Relaxed structures from a DFT study of these cases:
- an N vacancy with added 2 F near the interface of SiO2 on the polar faces of Al0.25Ga0.75N
- an N vacancy near the interface of SiO2 on the polar faces of Al0.25Ga0.75N

They can include metastable forms and reference structures, such as a clean host or a free molecule. Learned potentials proposed many of the starting structures, and made any amorphous part.

A periodic cell (Al20F2Ga59H6N74O73Si33, charge +3), relaxed in r2SCAN:
267
Lattice="11.4786 0 0 -0.4415 11.4701 0 0.8757 -0.6175 24.9292" pbc="T T T"
N 2.288 8.909 0.437
N 8.481 7.256 0.528
N 4.617 11.143 0.582
N 9.392 4.235 0.691
N 6.234 4.981 0.734
N 3.29 5.791 0.722
N 0.146 6.516 0.708
N 5.415 8.013 0.685
N 1.03 3.475 0.847
N 10.751 9.638 0.845
N 7.78 10.403 0.846
N 1.886 0.495 0.853
N 10.371 1.203 0.929
N 7.215 1.988 0.856
N 4.126 2.77 0.919
Ga 10.288 7.79 1.236
Ga 4.086 9.376 1.205
Ga 6.791 0.166 1.339
Ga 3.744 0.928 1.307
Ga 11.147 4.772 1.337
Ga 8.025 5.483 1.27
Ga 1.909 7.107 1.261
Ga 7.209 8.596 1.314
Al 1.049 10.144 1.271
Al 0.595 1.738 1.444
Ga 9.011 2.467 1.393
Ga 2.782 4.05 1.424
Al 5.013 6.26 1.381
Al 9.484 10.927 1.431
Ga 5.898 3.256 1.481
N 10.278 7.808 3.22
N 4.115 9.319 3.219
N 1.107 10.076 3.192
N 6.779 0.185 3.299
N 3.734 0.955 3.285
N 0.632 1.745 3.319
N 8.976 2.502 3.346
N 11.176 4.782 3.29
N 8.033 5.536 3.26
N 5.01 6.308 3.285
N 1.979 7.101 3.254
N 7.162 8.573 3.262
N 9.452 10.885 3.31
N 5.904 3.304 3.399
N 2.815 4.091 3.359
Ga 1.955 0.42 3.855
Ga 10.328 1.219 3.906
Ga 7.208 1.977 3.947
Ga 4.123 2.757 3.948
Ga 1.043 3.539 3.949
Ga 9.401 4.307 3.923
Al 6.316 5.068 3.935
Al 3.269 5.841 3.917
Ga 0.175 6.574 3.869
Ga 8.518 7.314 3.894
Al 5.43 8.077 3.867
Al 2.39 8.851 3.867
Ga 10.792 9.587 3.851
Ga 7.666 10.359 3.894
Ga 4.579 11.113 3.906
N 1.949 0.448 5.807
N 10.324 1.231 5.849
N 6.325 5.07 5.843
N 3.248 5.858 5.834
N 0.209 6.556 5.846
N 5.432 8.12 5.787
N 2.422 8.841 5.796
N 10.789 9.608 5.807
N 7.197 1.963 5.892
N 4.119 2.773 5.899
N 1.018 3.572 5.895
N 9.464 4.333 5.883
N 8.53 7.346 5.857
N 7.639 10.404 5.853
N 4.616 11.118 5.892
Al 6.807 0.201 6.436
Ga 3.706 0.966 6.443
Ga 0.632 1.744 6.423
Ga 8.982 2.523 6.431
Al 1.942 7.093 6.422
Ga 10.322 7.823 6.442
Al 4.155 9.349 6.425
Ga 1.079 10.131 6.425
Ga 9.441 10.887 6.399
Ga 5.897 3.29 6.519
Ga 2.8 4.078 6.509
Al 11.204 4.826 6.476
Ga 8.081 5.565 6.521
Ga 5.018 6.353 6.532
Ga 7.187 8.611 6.502
N 6.836 0.23 8.335
N 1.96 7.094 8.324
N 4.213 9.348 8.35
N 9.458 10.899 8.336
N 3.703 1.005 8.418
N 0.675 1.718 8.36
N 8.975 2.527 8.358
N 11.211 4.816 8.386
N 10.303 7.834 8.393
N 1.091 10.203 8.394
N 5.863 3.319 8.501
N 2.836 4.047 8.496
N 8.031 5.541 8.482
N 7.159 8.6 8.49
N 5.07 6.37 8.556
Ga 4.617 11.172 8.782
Ga 10.337 1.249 8.88
Ga 2.424 8.874 8.93
Ga 10.772 9.619 8.946
Al 1.974 0.502 8.985
Ga 7.229 2.014 9.034
Al 4.131 2.754 9.028
Ga 1.019 3.498 9.033
Ga 9.434 4.295 9.026
Ga 0.204 6.613 9.04
Ga 7.705 10.401 9.005
Ga 3.269 5.875 9.097
Ga 8.54 7.329 9.093
Al 6.32 5.052 9.174
Al 5.436 8.143 9.197
F 5.358 -0.259 10.695
N 10.321 1.331 10.755
N 2.404 8.873 10.844
N 1.924 0.512 10.874
N 4.057 2.787 10.91
N 9.477 4.22 10.95
N 10.801 9.624 10.913
N 7.825 10.411 10.943
N 7.281 2.015 11.012
N 0.268 6.662 10.983
N 8.559 7.308 11.032
N 0.997 3.412 11.054
N 6.323 4.995 11.153
N 3.208 5.908 11.161
N 5.349 8.216 11.19
Ga 1.1 10.184 11.191
Ga 2.745 4.083 11.349
Ga 9.608 11.011 11.416
Ga 11.23 4.841 11.539
Al 0.529 1.573 11.583
Al 9.056 2.482 11.568
Ga 7.044 0.246 11.651
Ga 5.82 3.124 11.657
Ga 8.165 5.502 11.694
Al 1.942 7.235 11.682
Ga 10.33 7.861 11.732
Ga 7.256 8.633 11.675
Ga 5.044 6.33 11.877
Al 3.849 9.188 12.014
Ga 3.397 1.324 12.077
F 3.427 10.822 12.555
O 11.286 0.427 12.904
H 2.327 1.84 13.132
O 5.133 1.918 13.077
O 9.199 1.949 13.221
O 2.687 8.218 13.209
O 6.262 10.961 13.22
O 11.437 5.178 13.302
H 10.478 8.027 13.262
O 8.735 5.142 13.377
O 7.635 8.72 13.44
O 5.122 6.36 13.698
Si 10.089 0.844 14.002
Si 7.34 10.135 14.14
Si 10.123 5.144 14.226
O 8.756 10.971 14.215
Si 5.221 1.978 14.733
O 3.373 4.727 14.688
O 4.078 9.631 14.807
Si 2.874 8.544 14.873
O 6.368 3.116 14.97
Si 4.346 6.015 15.07
O 10.239 3.842 15.163
O 10.063 6.417 15.23
O 10.815 1.33 15.341
O 3.743 2.294 15.306
O 5.56 0.587 15.439
O 3.287 7.158 15.525
O 1.251 3.129 15.564
O 6.585 9.948 15.555
Si 2.804 3.551 15.675
O 1.639 9.12 15.724
Si 5.078 10.485 15.793
Si 11.184 2.802 15.936
O 7.844 5.206 15.985
Si 7.209 3.707 16.238
O 5.296 5.943 16.39
Si 8.916 6.403 16.369
O 8.45 7.956 16.554
O 10.746 9.342 16.606
O 8.321 2.646 16.717
O 3.064 4.08 17.142
Si 0.793 9.13 17.128
Si 9.306 9.115 17.321
O 4.568 10.245 17.297
O 10.785 2.814 17.513
O 6.151 3.811 17.469
O 8.47 10.49 17.52
O 9.556 5.975 17.794
Si 5.737 5.336 17.854
O 0.969 7.758 17.997
Si 9.246 2.666 18.067
O 1.267 10.361 18.101
O 7.048 5.944 18.629
Si 3.119 4.52 18.677
Si 8.367 -0.183 18.845
O 9.701 8.653 18.826
Si 4.799 10.861 18.785
O 6.771 -0.138 18.882
O 9.018 1.289 18.853
O 4.488 5.374 18.87
O 4.343 0.728 18.956
O 1.826 5.414 18.994
Si 8.585 5.485 19.001
O 8.785 3.873 19.056
Si 1.4 6.928 19.333
O 3.172 3.174 19.528
Si 1.064 10.878 19.643
O 1.966 0.936 19.906
Si 3.427 1.651 19.925
O 4.408 9.694 19.85
O 2.706 7.625 19.992
O 10.993 10.698 20.037
Si 9.781 9.638 20.119
O 8.424 10.501 20.18
O 9.055 6.173 20.379
O 11.671 6.789 20.422
Si 3.207 8.992 20.684
O 1.941 9.998 20.681
Si 10.237 6.992 21.121
O 4.221 1.794 21.338
O 9.959 8.576 21.302
O 5.882 -0.16 22.049
O 3.596 8.684 22.242
Si 5.171 1.214 22.479
O 10.158 6.47 22.691
O 6.346 2.076 23.222
O 5.33 4.227 23.22
O 6.12 8.706 23.151
O 11.515 4.266 23.296
O 2.74 4.774 23.347
O 1.506 7.378 23.27
O 10.156 1.949 23.423
O 8.793 4.152 23.357
O 7.409 6.3 23.416
O 1.543 0.965 23.504
O 4.717 6.637 23.515
Ga 6.012 10.441 23.534
O 8.196 -0.489 23.575
Si 2.652 8.449 23.55
O 8.703 8.389 23.584
O 10.333 10.399 23.602
O 4.129 0.68 23.661
Ga 7.037 3.872 23.704
Ga 1.158 5.63 23.667
Si 8.964 6.812 23.723
O 1.972 9.937 23.661
Si 10.208 3.503 23.799
Si 6.16 7.305 23.835
Ga 11.28 0.642 23.859
Si 4.184 5.139 23.858
Si 2.705 0.013 24.02
Si 8.859 9.922 23.997
H 1.927 2.853 24.749
H 8.091 1.335 24.76
H 5.074 2.19 24.832
H 11.567 9.105 24.751

A periodic cell (Al20F2Ga59H6N74O73Si33, net moment 1 μB), relaxed in r2SCAN:
267
Lattice="11.4786 0 0 -0.4415 11.4701 0 0.8757 -0.6175 24.9292" pbc="T T T"
N 2.294 8.905 0.423
N 8.493 7.249 0.514
N 4.629 11.13 0.58
N 9.398 4.226 0.679
N 6.239 4.966 0.728
N 3.289 5.787 0.719
N 0.15 6.512 0.703
N 5.427 8 0.684
N 1.889 0.484 0.841
N 1.034 3.469 0.834
N 10.763 9.638 0.829
N 7.795 10.39 0.831
N 10.378 1.198 0.914
N 7.224 1.976 0.853
N 4.133 2.77 0.934
Ga 10.297 7.788 1.234
Ga 4.092 9.366 1.2
Ga 6.801 0.156 1.335
Ga 3.752 0.923 1.298
Ga 11.15 4.768 1.336
Ga 8.026 5.473 1.255
Ga 1.913 7.101 1.255
Ga 7.219 8.586 1.311
Al 1.059 10.137 1.272
Al 0.598 1.731 1.435
Ga 9.017 2.462 1.389
Ga 2.783 4.048 1.423
Al 5.017 6.243 1.37
Al 9.494 10.926 1.428
Ga 5.909 3.248 1.484
N 8.035 5.538 3.244
N 1.976 7.106 3.243
N 10.279 7.811 3.21
N 4.11 9.316 3.211
N 1.106 10.074 3.184
N 6.781 0.18 3.292
N 3.731 0.95 3.276
N 0.633 1.742 3.301
N 8.982 2.5 3.333
N 11.175 4.781 3.28
N 5.007 6.308 3.272
N 7.161 8.571 3.255
N 9.455 10.884 3.299
N 5.91 3.303 3.397
N 2.808 4.093 3.354
Ga 1.948 0.421 3.855
Ga 10.332 1.22 3.91
Ga 7.216 1.978 3.941
Ga 4.122 2.758 3.934
Ga 1.034 3.532 3.949
Ga 9.4 4.306 3.921
Al 6.318 5.072 3.922
Al 3.262 5.845 3.907
Ga 0.172 6.574 3.871
Ga 8.521 7.312 3.893
Al 5.425 8.075 3.861
Al 2.384 8.852 3.87
Ga 10.79 9.589 3.859
Ga 7.671 10.359 3.894
Ga 4.577 11.112 3.9
N 1.931 0.448 5.796
N 10.325 1.225 5.844
N 6.32 5.085 5.821
N 3.234 5.872 5.812
N 0.201 6.561 5.84
N 8.529 7.35 5.848
N 5.415 8.126 5.776
N 2.408 8.848 5.792
N 10.785 9.61 5.803
N 7.636 10.404 5.845
N 7.203 1.968 5.876
N 4.114 2.778 5.875
N 1.002 3.562 5.884
N 9.457 4.334 5.87
N 4.605 11.121 5.888
Al 6.806 0.21 6.412
Ga 3.677 0.977 6.424
Ga 8.996 2.519 6.436
Al 1.933 7.101 6.436
Al 4.135 9.347 6.43
Ga 9.444 10.888 6.416
Ga 0.622 1.737 6.462
Ga 5.898 3.301 6.486
Ga 2.784 4.09 6.481
Al 11.198 4.825 6.471
Ga 8.081 5.569 6.516
Ga 5.001 6.353 6.529
Ga 10.319 7.836 6.463
Ga 7.176 8.605 6.49
Ga 1.066 10.139 6.452
N 6.817 0.25 8.304
N 1.947 7.11 8.328
N 9.441 10.893 8.344
N 3.666 1.022 8.388
N 0.661 1.704 8.402
N 8.995 2.523 8.356
N 2.822 4.066 8.424
N 11.207 4.825 8.361
N 10.295 7.86 8.405
N 4.18 9.363 8.361
N 1.07 10.223 8.401
N 5.865 3.346 8.451
N 8.027 5.551 8.469
N 5.042 6.371 8.535
N 7.127 8.589 8.464
Ga 4.591 11.198 8.694
Ga 10.32 1.226 8.935
Ga 7.67 10.392 8.946
Ga 7.232 2.047 8.987
Al 4.112 2.8 8.956
Ga 1.036 3.52 9.038
Ga 9.441 4.304 9.015
Ga 0.184 6.618 9.036
Ga 2.368 8.9 8.997
Ga 10.776 9.644 9.028
Al 1.962 0.486 9.053
Al 6.311 5.08 9.149
Ga 3.237 5.853 9.131
Ga 8.529 7.342 9.094
Al 5.404 8.134 9.181
F 5.25 0.077 10.637
N 10.294 1.245 10.84
N 4.087 2.823 10.795
N 9.469 4.246 10.926
N 2.339 8.878 10.879
N 7.68 10.398 10.868
N 1.998 0.546 10.977
N 7.301 2.086 10.957
N 0.987 3.443 10.979
N 0.228 6.659 10.973
N 8.527 7.325 11.03
N 10.744 9.662 10.968
N 6.311 5.039 11.132
N 3.174 5.882 11.133
N 5.317 8.189 11.182
Ga 9.444 10.931 11.442
Al 0.544 1.669 11.54
Ga 5.814 3.187 11.547
Ga 11.233 4.837 11.527
Ga 7.043 0.329 11.554
Al 9.069 2.526 11.551
Al 1.909 7.209 11.608
Ga 7.205 8.619 11.635
Ga 3.7 1.165 11.681
Ga 2.732 4.023 11.663
Ga 8.175 5.51 11.686
Ga 10.314 7.878 11.748
Ga 1.033 10.193 11.723
Ga 4.967 6.289 11.895
Al 3.806 9.098 11.982
F 3.67 10.766 12.512
O 5.064 1.909 12.982
O 11.629 1.061 13.135
O 6.833 -0.176 13.232
O 9.195 2.125 13.236
H 2.8 3.714 13.158
O 11.384 5.149 13.306
H 10.429 7.962 13.276
O 2.804 8.225 13.271
O 8.677 5.193 13.396
O 7.559 8.874 13.397
O 4.985 6.19 13.745
O 8.995 11.052 13.719
Si 10.216 1.082 13.928
Si 7.45 10.346 14.005
Si 10.066 5.157 14.219
Si 5.134 2.042 14.634
O 4.2 9.736 14.833
O 6.282 3.178 14.928
Si 2.971 8.67 14.887
O 3.62 2.381 15.08
O 10.18 3.885 15.217
O 3.151 4.912 15.163
Si 4.288 6.074 15.2
O 10.034 6.42 15.256
O 5.479 0.719 15.456
O 10.579 1.351 15.473
O 6.775 10.266 15.485
O 1.151 3.096 15.697
O 3.426 7.363 15.654
O 1.697 9.224 15.723
Si 2.708 3.501 15.799
Si 5.204 10.623 15.769
Si 11.067 2.819 16.011
O 7.791 5.218 16.011
Si 7.144 3.719 16.213
Si 8.892 6.392 16.382
O 5.299 5.99 16.479
O 8.447 7.958 16.599
O 10.757 9.365 16.621
O 8.235 2.649 16.742
Si 0.825 9.167 17.107
O 3.091 3.562 17.346
Si 9.322 9.108 17.35
O 4.746 10.334 17.285
O 6.103 3.798 17.462
O 10.684 2.858 17.593
O 8.468 10.468 17.6
O 9.493 5.943 17.82
Si 5.696 5.304 17.902
O 0.99 7.777 17.96
Si 9.144 2.669 18.106
O 1.292 10.384 18.106
Si 3.073 4.368 18.73
O 6.981 5.921 18.711
O 1.802 5.362 18.809
O 9.745 8.641 18.846
Si 4.811 10.888 18.81
Si 8.371 -0.208 18.93
O 8.962 1.286 18.896
O 4.425 5.257 18.886
O 4.372 0.777 18.975
Si 8.53 5.477 19.038
O 6.783 -0.171 19.054
O 8.682 3.861 19.113
Si 1.411 6.868 19.25
Si 1.091 10.832 19.671
O 3.059 3.179 19.797
O 4.312 9.677 19.777
O 2.736 7.51 19.933
O 2.066 0.836 20.049
Si 3.48 1.645 20.036
O 11.001 10.734 20.018
Si 9.837 9.626 20.138
O 8.471 10.471 20.245
O 9.046 6.189 20.389
O 11.685 6.698 20.351
Si 3.184 8.895 20.643
O 1.851 9.81 20.661
Si 10.281 6.958 21.105
O 10.086 8.554 21.297
O 4.372 1.814 21.372
O 5.78 -0.265 22.083
O 3.599 8.583 22.185
Si 5.27 1.18 22.537
O 10.177 6.443 22.672
O 6.156 8.683 23.15
O 6.479 1.974 23.278
O 5.317 4.178 23.256
O 11.517 4.273 23.286
O 2.745 4.805 23.332
O 1.485 7.4 23.275
O 10.185 1.952 23.391
O 8.781 4.133 23.365
O 7.431 6.307 23.403
O 1.558 0.948 23.484
O 4.726 6.635 23.528
Si 2.674 8.434 23.526
Ga 6.037 10.418 23.528
O 8.219 -0.509 23.558
O 8.765 8.383 23.552
O 2.072 9.956 23.601
O 10.355 10.4 23.58
O 4.141 0.764 23.705
Ga 7.018 3.751 23.699
Ga 1.161 5.637 23.675
Si 8.982 6.802 23.707
Si 10.21 3.502 23.79
Si 4.203 5.127 23.847
Si 6.175 7.286 23.835
Ga 11.295 0.643 23.86
Si 2.743 0.029 24.011
Si 8.886 9.913 23.984
H 1.935 2.853 24.738
H 11.579 9.101 24.736
H 8.07 1.328 24.755
H 5.073 2.197 24.848

A periodic cell (Al20F2Ga59H6N74O73Si33, net moment 1 μB), relaxed in r2SCAN:
267
Lattice="11.4786 0 0 -0.4415 11.4701 0 0.8757 -0.6175 24.9292" pbc="T T T"
N 8.471 7.166 0.5
N 2.287 8.829 0.459
N 4.607 11.052 0.576
N 9.393 4.147 0.675
N 6.225 4.883 0.742
N 3.284 5.705 0.714
N 0.15 6.434 0.695
N 5.401 7.924 0.69
N 1.024 3.38 0.839
N 10.739 9.543 0.841
N 7.766 10.319 0.845
N 1.866 0.401 0.862
N 10.365 1.121 0.922
N 7.214 1.892 0.859
N 4.118 2.678 0.945
Ga 10.28 7.694 1.233
Ga 4.082 9.293 1.221
Ga 6.773 0.074 1.344
Ga 3.73 0.831 1.304
Ga 11.147 4.687 1.329
Ga 8.017 5.389 1.251
Ga 1.909 7.016 1.268
Ga 7.201 8.507 1.308
Al 1.036 10.051 1.278
Ga 9.005 2.38 1.394
Ga 2.776 3.961 1.417
Al 5.006 6.161 1.377
Al 9.476 10.84 1.424
Al 0.585 1.643 1.452
Ga 5.896 3.156 1.486
N 8.031 5.426 3.237
N 10.277 7.696 3.213
N 4.106 9.206 3.224
N 1.102 9.956 3.193
N 6.77 0.066 3.299
N 3.724 0.829 3.282
N 0.627 1.623 3.314
N 8.977 2.386 3.337
N 11.174 4.671 3.276
N 5.002 6.197 3.28
N 1.973 6.99 3.254
N 7.156 8.46 3.254
N 9.451 10.771 3.298
N 5.904 3.187 3.397
N 2.806 3.979 3.351
Ga 1.944 0.298 3.867
Ga 10.325 1.1 3.917
Ga 7.209 1.86 3.943
Ga 4.118 2.634 3.929
Ga 1.033 3.414 3.94
Ga 9.396 4.191 3.912
Al 6.317 4.952 3.917
Al 3.259 5.725 3.915
Ga 0.17 6.458 3.879
Ga 8.516 7.197 3.884
Al 5.422 7.964 3.867
Al 2.382 8.734 3.881
Ga 10.787 9.477 3.861
Ga 7.669 10.248 3.894
Ga 4.57 10.995 3.917
N 1.937 0.291 5.81
N 6.333 4.936 5.814
N 3.235 5.723 5.823
N 8.533 7.212 5.836
N 5.42 7.99 5.783
N 2.421 8.698 5.807
N 10.798 9.475 5.811
N 7.647 10.267 5.847
N 10.326 1.079 5.851
N 7.202 1.819 5.873
N 4.115 2.623 5.865
N 1.006 3.41 5.869
N 9.459 4.191 5.856
N 0.207 6.418 5.857
N 4.608 10.971 5.9
Al 6.807 0.061 6.422
Ga 3.684 0.824 6.444
Ga 8.992 2.376 6.427
Ga 10.315 7.704 6.45
Ga 9.452 10.741 6.434
Ga 0.629 1.586 6.457
Ga 5.895 3.146 6.481
Ga 2.787 3.921 6.468
Al 11.2 4.661 6.451
Ga 8.093 5.429 6.505
Ga 5.017 6.205 6.504
Al 1.944 6.959 6.452
Ga 7.187 8.47 6.482
Al 4.143 9.203 6.457
Ga 1.086 9.979 6.474
N 6.83 0.078 8.308
N 8.997 2.362 8.34
N 11.21 4.618 8.334
N 3.667 0.841 8.398
N 0.676 1.523 8.391
N 5.863 3.162 8.436
N 2.823 3.861 8.407
N 1.964 6.945 8.368
N 10.294 7.716 8.391
N 7.148 8.438 8.447
N 4.201 9.191 8.408
N 1.123 10.013 8.439
N 9.469 10.716 8.376
N 8.056 5.401 8.457
N 5.073 6.189 8.495
Ga 4.605 11.042 8.762
Ga 10.331 1.078 8.916
Ga 0.14 6.416 8.938
Ga 7.24 1.875 8.995
Al 4.117 2.603 8.99
Ga 1.042 3.325 9.049
Ga 9.442 4.128 9.014
Ga 3.284 5.63 9.042
Ga 7.677 10.232 8.966
Al 1.967 0.298 9.072
Al 6.344 4.885 9.103
Ga 8.531 7.201 9.096
Ga 2.429 8.721 9.083
Ga 10.827 9.471 9.054
Al 5.455 7.942 9.165
F 5.271 -0.058 10.634
N 10.286 1.094 10.813
N 4.077 2.642 10.822
N 7.316 1.906 10.934
N 9.459 4.066 10.931
N 0.143 6.418 10.852
N 7.71 10.236 10.905
N 1.919 0.278 10.959
N 0.982 3.221 11.002
N 6.38 4.821 11.046
N 3.214 5.645 11.036
N 8.546 7.211 11.033
N 10.857 9.49 11.029
N 5.432 7.881 11.119
N 2.414 8.576 11.083
Al 1.846 6.843 11.249
Ga 9.512 10.777 11.339
Ga 11.215 4.611 11.53
Ga 7.013 0.156 11.568
Al 0.518 1.424 11.569
Al 9.057 2.341 11.563
Ga 5.839 3.006 11.565
Ga 8.193 5.372 11.638
Ga 2.745 3.819 11.661
Ga 5.056 6.026 11.72
Ga 10.338 7.693 11.725
Ga 7.243 8.49 11.732
Ga 1.163 10.004 11.766
Ga 3.561 1.088 11.919
Al 4.009 8.628 12.092
F 4.41 10.161 12.549
O 11.553 0.682 13.114
O 5.217 2.166 13.115
O 9.317 2.043 13.247
H 2.724 3.734 13.185
H 10.516 7.827 13.235
O 7.005 0.065 13.319
O 11.439 5.153 13.251
O 8.743 5.345 13.353
O 7.421 8.974 13.483
O 1.68 9.776 13.521
O 5.088 6.045 13.562
Si 10.24 0.982 14.048
O 3.58 8.026 14.041
Si 10.127 5.304 14.169
Si 7.387 10.442 14.167
O 8.95 11.035 14.243
Si 5.263 2.488 14.7
Si 2.712 9.402 14.672
O 6.484 3.574 14.771
Si 4.201 6.565 14.791
O 3.837 10.504 14.967
O 2.928 5.579 15.073
O 3.821 3.084 15.161
O 10.126 4.055 15.184
O 10.186 6.61 15.165
O 10.778 1.558 15.467
O 5.555 1.206 15.644
O 1.177 3.47 15.607
O 6.524 10.407 15.554
Si 2.681 4.081 15.728
O 7.794 5.769 15.855
Si 5.064 11.069 15.861
Si 11.113 3.07 15.969
Si 7.165 4.263 16.055
O 2.045 8.965 16.066
O 5.005 6.812 16.219
Si 9.022 6.797 16.254
O 8.725 8.4 16.441
O 8.138 3.18 16.742
O 11.079 9.636 16.685
O 5.912 4.498 17.068
O 2.889 4.221 17.298
Si 1.044 9.209 17.314
Si 9.579 9.49 17.302
O 4.659 10.636 17.36
O 10.645 3.172 17.541
O 8.764 10.882 17.514
Si 5.58 5.996 17.576
O 9.492 6.317 17.73
Si 9.087 3.098 18.053
O 0.985 7.8 18.122
O 1.569 10.404 18.309
O 6.931 6.465 18.408
O 4.403 5.866 18.674
Si 8.545 0.117 18.848
O 8.834 1.699 18.808
Si 3.213 4.754 18.758
O 9.879 8.997 18.826
Si 8.423 5.921 18.885
Si 4.977 10.99 18.897
O 6.991 -0.2 18.979
O 8.592 4.305 19.04
O 4.666 0.919 19.213
O 1.92 5.531 19.327
Si 1.386 7.042 19.504
O 3.617 3.449 19.61
Si 1.79 -0.35 19.766
O 2.188 1.225 19.824
O 4.525 9.713 19.818
Si 3.673 1.896 20.035
O 2.569 7.915 20.164
Si 9.996 9.915 20.164
O 8.758 10.937 20.188
O 11.3 10.867 20.199
O 8.858 6.613 20.275
O 11.557 6.867 20.443
Si 3.333 9.19 20.792
O 2.287 10.425 20.888
Si 10.129 7.187 21.101
O 10.009 8.792 21.315
O 4.277 1.956 21.535
O 5.789 -0.22 22.047
O 3.693 8.743 22.321
Si 5.213 1.176 22.581
O 10.048 6.476 22.579
O 5.35 4.211 23.208
O 1.59 7.296 23.223
O 6.157 8.64 23.162
O 11.46 4.289 23.268
O 2.747 4.681 23.338
O 6.406 1.942 23.379
O 10.197 1.913 23.369
O 8.765 4.094 23.375
O 7.369 6.248 23.409
O 1.54 0.869 23.487
O 4.651 6.619 23.542
Ga 5.993 10.384 23.496
O 8.184 -0.559 23.562
O 8.707 8.33 23.581
Si 2.705 8.379 23.575
O 10.319 10.345 23.625
O 4.12 0.61 23.72
Ga 7.004 3.718 23.722
Ga 1.188 5.566 23.664
Si 8.919 6.744 23.701
O 1.95 9.838 23.697
Si 10.198 3.458 23.784
Si 4.193 5.074 23.84
Si 6.125 7.239 23.842
Ga 11.273 0.586 23.871
Si 2.698 -0.077 24.027
Si 8.843 9.859 24.001
H 1.931 2.749 24.743
H 11.566 9.017 24.748
H 8.053 1.241 24.763
H 5.096 2.099 24.86
